Computed values

Task: estimate the r2SCAN result for AgPd2Mg (#216).
Answer: energy of formation -0.35 eV per atom

Task: estimate the PBEsol result for Ca2MgAu4Ga3 (P-4m2).
Answer: energy of formation -0.60 eV per atom

Task: estimate the r2SCAN result for ZnPd2FeSc4 (#166).
Answer: energy of formation -0.51 eV per atom

Task: estimate the PBEsol+D3 result for CaBaAsH (#186).
Answer: energy of formation -0.92 eV per atom

Q: What does SCAN give for Ti2Hf2S5Se3 (#6) (remark: doubtful: it includes the strain energy of another functional's geometry)?
A: The energy of formation is -1.53 eV per atom.

Q: What does PBEsol give for NiZr6Ge2 (#189)?
A: The energy of formation is -0.62 eV per atom.

Task: estimate the rSCAN result for AcFeO6Cl (P312) (remark: doubtful: it includes the strain energy of another functional's geometry).
Answer: energy of formation -1.19 eV per atom

Q: What does rVV10 give for C5RuSe5 (#15)?
A: The energy of formation is 0.99 eV per atom.

Task: estimate the r2SCAN result for GaNaCl3Br (#9).
Answer: energy of formation -1.55 eV per atom

Q: What does WC give for BaRhWO6 (P312) (remark: doubtful: it includes the strain energy of another functional's geometry)?
A: The energy of formation is -1.92 eV per atom.

Task: estimate the r2SCAN+SOC result for TcAg2FCl5 (#107).
Answer: energy of formation -0.83 eV per atom

Q: What does r2SCAN give for GeV2C2Sn (#119)?
A: The energy of formation is 0.54 eV per atom.

Task: estimate the WC result for W5HfTa4 (#123) (remark: doubtful: it includes the strain energy of another functional's geometry).
Answer: energy of formation -0.04 eV per atom

Q: What does SevenNet-l3i5 (machine-learned potential) give for Y2Pt4In3 (P-3m1) (remark: doubtful: it relaxed to a cell whose proportions differ from the given one's by over 8%)?
A: The energy of formation is -0.80 eV per atom.

Task: estimate the rMS-RPBEl result for Ge3S5Se (#146) (remark: doubtful: it includes the strain energy of another functional's geometry).
Answer: energy of formation -0.10 eV per atom

Task: estimate the vdW-DF2 result for InB4P3Sb2 (R3m).
Answer: energy of formation 0.23 eV per atom

Q: What does LDA give for C6H12N3OP (#160) (remark: doubtful: it includes the strain energy of another functional's geometry)?
A: The energy of formation is -0.30 eV per atom.

Task: estimate the r2SCAN+rVV10 result for PtVTiS6 (#8) (remark: doubtful: it includes the strain energy of another functional's geometry).
Answer: energy of formation -1.01 eV per atom

Q: What does PBEsol give for TiYF6 (#225)?
A: The energy of formation is -3.71 eV per atom.

Q: What does WC give for HfPo (#194)?
A: The energy of formation is 0.04 eV per atom.

Task: estimate the AM05 result for Cu6LaAs2 (#123) (remark: doubtful: it includes the strain energy of another functional's geometry).
Answer: energy of formation -0.34 eV per atom

Q: What does BLYP give for Al2In2AsSb3 (#42)?
A: The energy of formation is -0.35 eV per atom.

Q: What does r2SCAN give for IrUSb (#216)?
A: The energy of formation is -0.67 eV per atom.

Task: estimate the r2SCAN result for Ni2YGe (#194).
Answer: energy of formation -0.62 eV per atom

Task: estimate the PET-OMat-S+D3(BJ) (machine-learned potential) result for Ga5N2P2As (#20).
Answer: energy of formation -0.28 eV per atom

Q: What does MS-PBEl give for Hg3AlSn4 (Cmmm) (remark: doubtful: it includes the strain energy of another functional's geometry)?
A: The energy of formation is 0.06 eV per atom.

Task: estimate the MACE-MPA-0 (machine-learned potential) result for Hf4Pd4BiSb3 (Fmm2) (remark: doubtful: it includes the strain energy of another functional's geometry).
Answer: energy of formation -0.47 eV per atom

Q: What does PBEsol give for ZnS2O7 (#2)?
A: The energy of formation is -1.44 eV per atom.

Task: estimate the r2SCAN result for Pb5Ge4Sn (Imm2).
Answer: energy of formation 0.20 eV per atom

Q: What does LDA give for TiPbAs2O8 (#12)?
A: The energy of formation is -2.00 eV per atom.

Q: What does PBEsol give for Sn2GeSi (#160)?
A: The energy of formation is 0.12 eV per atom.

Task: estimate the r2SCAN result for ScYTe (#129).
Answer: energy of formation -1.02 eV per atom